Simulation summary

According to r²SCAN, Zr2MoRh (Fm-3m) has a nearest neighbours (Zr–Mo) of 2.85 Å and a nearest neighbours (Zr–Rh) of 2.85 Å. According to r²SCAN, Ag4Au4Ge (I4/mmm, No. 139) has a nearest neighbours (Au–Ge) of 2.85 Å and a nearest neighbours (Ag–Ag) of 2.87 Å. According to r2SCAN+rVV10, YIn3Se6 (P21/m) has a hole mass (along b) of 0.72 m_e, a hole mass (at 8° from the normal to the ab plane) of 0.97 m_e and a hole mass (at 8° from a) of 4.4 m_e. At the r²SCAN level, HfZr2Zn (P4/mmm) shows a reflectance (450 nm) of 44 %, a reflectance (550 nm) of 59 %, a reflectance (633 nm) of 64 % and a reflectance (650 nm) of 64 %. According to HSE, Ce3Cu4As4O2 (I4/mmm) has a sizes of the largest moments within atomic spheres (Ce) of 0.95 μB. According to r²SCAN, SrAg2InSn (Imm2, No. 44) has a unscreened plasma energy of free electrons of 4.67 eV, a least unscreened plasma energy over polarisations of 3.85 eV, a lowest plasmon of 10.41 eV, a sunlight absorbed by an opaque piece of 44 %, a daylight through a 10 nm film of 19 % and a width of hyperbolic range of 0.00 eV. According to r2SCAN+rVV10, Ba2MgAu4Sb3 (P-4m2) has a unscreened plasma energy of free electrons of 3.49 eV, a least unscreened plasma energy over polarisations of 2.71 eV, a lowest plasmon of 11.53 eV, a sunlight absorbed by an opaque piece of 48 %, a daylight through a 10 nm film of 24 % and a width of hyperbolic range of 0.00 eV. At the r2SCAN+rVV10 level, Ba2ZrSe2S2 (I4/mmm, No. 139) shows a quadrupole coupling size (S) of 0.912 MHz and a highest NQR line (S) of 0.522 MHz. At the r2SCAN+rVV10 level, Ba3IrCl2 (C2/m, No. 12) shows a volume of 33 Å³/atom. At the r²SCAN level, K3Ho2YO6 (C2/m, No. 12) shows a mean electron effective mass of 0.68 m_e. According to r²SCAN, KSbO3 (Pn-3) has a formation energy of -1.8 eV/atom. According to r²SCAN, Ca3Cu (P4/mmm, No. 123) has a volume of 32 Å³/atom.